Formula  System  Theory  Remark  0 K thermochemical threshold energy [eV]
O⁻ formation from gas-phase CdO by electron attachment with loss of atomic Cd  -  ωB97M-V//ωB97X-D3(BJ)  not checked against measurements; spin-contaminated; the neutral has a lower form  -0.64
gas-phase dissociative electron attachment e⁻ + CuCp(C2Me2) → Cu(C2Me2) + Cp⁻  C2Me2: 2-butyne  PBE0-D3(BJ)//ωB97X-D3(BJ)  not checked against measurements  1.73
the gas-phase dissociative ionization e⁻ + Sn(SH)4 → Sn(SH)3 + SH⁺ + 2 e⁻  -  r2SCAN-D4//ωB97X-D3(BJ)  not checked against measurements  13.09
gas-phase electron-impact dissociative ionization Zr(GeH$_3$)Cl$_3$ + e⁻ → Cl⁺ + Zr(GeH$_3$)Cl$_2$ + 2e⁻  -  B2GP-PLYP-D3(BJ)//ωB97X-D3(BJ)  not checked against measurements  18.05
gas-phase dissociative ionization e⁻ + RuCpMe(CO) → RuMe(CO)⁺ + Cp + 2 e⁻  -  ωB97M-V//ωB97X-D3(BJ)  not checked against measurements  11.17
the gas-phase dissociative electron attachment e⁻ + ZrCl4(PH3) → ZrCl4⁻ + PH3  -  ωB97M-V//ωB97X-D3(BJ)  not checked against measurements  -1.32
gas-phase dissociative ionization e⁻ + AlH3(py) → AlH2(py) + H⁺ + 2 e⁻  py: pyridine  r2SCAN-D4//ωB97X-D3(BJ)  not checked against measurements  16.78
the gas-phase dissociative electron attachment e⁻ + nPrNH2 → nPr⁻ + NH2  parent molecule: propylamine  ωB97M-V//ωB97X-D3(BJ)  not checked against measurements  3.68
gas-phase dissociative electron attachment e⁻ + In(NEtMe)3 → In(NEtMe)2 + NEtMe⁻  -  ωB97M-V//ωB97X-D3(BJ)  not checked against measurements  1.81
gas-phase dissociative ionization e⁻ + AsH2(OiPr) → AsH2 + OiPr⁺ (rearranged) + 2 e⁻  -  r2SCAN-D4//ωB97X-D3(BJ)  not checked against measurements  8.32
gas-phase dissociative ionization e⁻ + Se(OEt)2 → Se(OEt) + OEt⁺ (rearranged) + 2 e⁻  -  r2SCAN-D4//ωB97X-D3(BJ)  not checked against measurements  8.66
Zr(SiH$_3$)$_3$⁻ formation through loss of neutral SiH$_3$ in DEA to gaseous Zr(SiH$_3$)$_4$  -  r2SCAN-D4//ωB97X-D3(BJ)  not checked against measurements  0.16
gas-phase ion-pair formation e⁻ + TaF5(NCMe) → TaF5⁻ + MeCN⁺ + e⁻  NCMe: acetonitrile  B2GP-PLYP-D3(BJ)//ωB97X-D3(BJ)  not checked against measurements  12.00
the gas-phase dissociative electron attachment e⁻ + Ni(vtms)(CO)2 → Ni(vtms)(CO)⁻ + CO  vtms: vinyltrimethylsilane  B2GP-PLYP-D3(BJ)//ωB97X-D3(BJ)  not checked against measurements; the double hybrid and the other functionals disagree; spin-contaminated  2.87
gas-phase dissociative electron attachment e⁻ + Ir(EtCp)(C2H4)2 → Ir(C2H4)2⁻ + EtCp  -  r2SCAN-D4//ωB97X-D3(BJ)  not checked against measurements  2.77
gas-phase dissociative electron attachment e⁻ + Ta(NtBu)(NH2)2 → Ta(NH2)2⁻ + NtBu  -  B2GP-PLYP-D3(BJ)//ωB97X-D3(BJ)  not checked against measurements; spin-contaminated  6.10
gas-phase DEA channel WOF$_4$(AsH$_3$) + e⁻ → WF$_4$(AsH$_3$)⁻ (as loosely bound fragments) + O  -  r2SCAN-D4//ωB97X-D3(BJ)  not checked against measurements  5.76
the gas-phase dissociative electron attachment e⁻ + OsO3F → OsO2F⁻ + O  -  PBE0-D3(BJ)//ωB97X-D3(BJ)  not checked against measurements  1.35
the gas-phase dissociative electron attachment e⁻ + SnH2(PH3) → SnH(PH3) + H⁻  -  CCSD(T)//ωB97X-D3(BJ)  not checked against measurements  1.95
the gas-phase dissociative electron attachment e⁻ + ZrEt4 → ZrEt3⁻ + C2H5  -  B2GP-PLYP-D3(BJ)//ωB97X-D3(BJ)  not checked against measurements  2.45
gas-phase electron-impact dissociative ionization SnClI$_2$ + e⁻ → SnI$_2$⁺ (rearranged) + Cl + 2e⁻  -  PBE0-D3(BJ)//ωB97X-D3(BJ)  not checked against measurements  10.80
dissociative electron capture by gaseous AlH(PH$_3$) to give Al(PH$_3$)⁻ and atomic hydrogen  -  ωB97M-V//ωB97X-D3(BJ)  not checked against measurements  2.75
gas-phase ion-pair formation e⁻ + BMe2(PH3) → BMe2⁻ + PH3⁺ + e⁻  -  r2SCAN-D4//ωB97X-D3(BJ)  not checked against measurements  10.84
gas-phase dissociative electron attachment e⁻ + InMe2(hfac) → InMe2 + hfac⁻  hfac: hexafluoroacetylacetonato  B2GP-PLYP-D3(BJ)//ωB97X-D3(BJ)  not checked against measurements  0.47